rhombohedral Hg2Li2PSb (R3m, no. 160) (-1.5% uniaxial strain along [1-100]) was studied in PBEsol, where its lowest optical phonon frequency at Γ (imaginary shown as negative) equals 29.26 cm⁻¹.

rhombohedral PdIrO2 (R-3m, no. 166) was studied in HSE06, where its lowest optical phonon frequency at Γ (imaginary shown as negative) equals 143.3 cm⁻¹.

Within MEAM (force field), NiMn (R-3m) (remark: without LO-TO splitting) is found to have an ω_max(Γ) of 272 cm⁻¹.

Within HSE06, trigonal Sn2Ni2ScLa (P-3m1, no. 164) is found to have a formation energy of -0.76 eV per atom.

cubic VFeF6 (Fm-3m, no. 225) (on the lattice of FeNbF6) was studied in LDA (remark: doubtful: the cells may be in different spin or electronic states, so their differences needn't come from the stated change), where its N(E) within ~0.2 eV of E_F equals 1.586 states/eV per atom and its spin polarization P close to the Fermi level equals 30.28 %.

Within PBEsol, orthorhombic AlIn4PAs4 (Imm2, no. 44) (at 4.5 GPa) is found to have a computed smallest direct gap of 0.509 eV.

tetragonal Al3NiCoRu (P4mm, no. 99) was studied in HSE06, where its formation energy equals -0.69 eV per atom.

kesterite-type ZnCu2GeTe4 was studied in r2SCAN, where its formation energy equals -0.23 eV per atom.

Within r2SCAN+SOC, rhombohedral CuIrBa2 (R3m, no. 160) is found to have a N(E) within ~0.2 eV of E_F of 0.547 states/eV per atom.

tetragonal W2ZrTa3 (P4/mmm, no. 123) (on the lattice of Ta3NbW2) was studied in HSE06, where its computed electronic band gap equals 0.00 eV.

Within PBEsol, monoclinic BiLiKRb (P21/m, no. 11) is found to have a bulk modulus B of 13 GPa.

Within r2SCAN+D4, tetragonal CdAgRbTe2 (I-4m2, no. 119) is found to have an electron band mass of 0.17 m₀.

orthorhombic AgNa2RbS2 (Pnnm, no. 58) was studied in r2SCAN+D3(BJ), where its relative permittivity ε_r (electronic contribution, averaged over directions) equals 3.513 and its n_avg (long-wavelength limit, mean over directions) equals 1.874.

triclinic CdCu2SiS2TeSe (P1, no. 1) was studied in PBEsol, where its longitudinal wave velocity of the polycrystalline aggregate equals 4.540 km/s, its transverse acoustic velocity v_T in polycrystalline form equals 2.260 km/s and its θ_D^el equals 272.0 K.

rhombohedral AlBiPAs (R3m, no. 160) was studied in AM05, where its computed electronic band gap equals 0.00 eV.

trigonal SnCdPbSe3 (P3m1, no. 156) was studied in PBEsol (remark: doubtful: the gap is so narrow that the bands may be crossed or inverted), where its computed smallest direct gap equals 0.161 eV.